DFT results

Q: What does r2SCAN give for InAs [F-43m, No. 216] (relaxed [100] tensile loading at a fixed hydrostatic pressure of −2 GPa, stress and strain measured from equilibrium at that pressure)?
A: The length of the most stretched In–As bond at 27.5% tensile strain is 2.861 Å, the length of the most stretched In–As bond at 30% tensile strain is 2.881 Å, the length of the most stretched In–As bond at 32.5% tensile strain is 2.900 Å, the length of the most stretched In–As bond at 35% tensile strain is 2.920 Å, the length of the most stretched In–As bond at 37.5% tensile strain is 2.936 Å and the length of the most stretched In–As bond at 40% tensile strain is 2.947 Å.